| Compound | Symmetry | Case | Method | Remark | Result |
|---|---|---|---|---|---|
| Pd2CuSn | I4/mmm | -3% biaxial strain in the (010) plane | HSE06 | without LO-TO splitting | top zone-centre optical mode 197 cm⁻¹ |
| Ta6TiVCo4 | Amm2 | - | LDA | - | enthalpy of formation -0.26 eV/atom |
| CsRbK2Br4 | P2/m | on the lattice of CsRbK2Cl4 | HSE06 | - | lowest zone-centre optic mode frequency (negative when imaginary) 27.23 cm⁻¹ |
| MgRh5 | P-62m | - | PBEsol | - | electronic density of states near the Fermi level (within about 0.2 eV) 1.217 states/eV per atom; polycrystalline shear modulus in the Voigt-Reuss-Hill approximation 100.6 GPa; Young's modulus E in the Hill approximation 261.6 GPa; single-crystal elastic constant C11 366.4 GPa; single-crystal elastic constant C12 146.6 GPa; single-crystal elastic constant C13 137.6 GPa |
| SrAg2SeTe | P3m1 | - | PBEsol | - | theoretical energy gap 0.27 eV |
| In2GaSbAs2 | Imm2 | - | r2SCAN | - | mean atomic volume 28.5 A^3/atom |
| In2Ga2N3Sb | R3m | at 8 GPa | r2SCAN+SOC | - | electronic density of states near the Fermi level (within about 0.2 eV) 0.126 states/eV per atom |
| CsAg2RhF6 | R-3 | +1.6% uniaxial strain along [11-20], other dimensions held | PET-OMat-S (machine-learned potential) | - | total energy per atom referenced to zero strain 0.845 meV per atom; uniaxial tensile stress (negative in compression) 0.907 GPa |
| Ag8Ga | I4/mmm | - | SG4 | - | mean atomic volume 16.5 A^3/atom |
| Ti2FeIr2PtAl2 | P-4m2 | - | LDA | doubtful: it includes the strain energy of another functional's geometry | enthalpy of formation -0.87 eV/atom |
| LiInS2 | P-3m1 | - | PBEsol | - | enthalpy of formation -0.92 eV/atom |
| RbTlO2 | R-3m | on the lattice of RbLaO2 | LAK | - | average electron effective mass 0.27 mₑ |
| Mg2LaTaO6 | P21/c | - | PBEsol | doubtful | average electron effective mass 1.56 mₑ |
| SrCa2Ga | P4/mmm | - | HSE12s | - | mean atomic volume 37.2 A^3/atom |
| BaTiV2O8 | P-3m1 | - | HSE06+BSE | - | binding energy of the lowest zero-momentum exciton 0.771 eV; index of refraction at 589 nm (excitons included) 2.247 |
| Cd2AsCl | I-42d | - | HSE06 | - | theoretical direct gap Eg,dir 1.478 eV |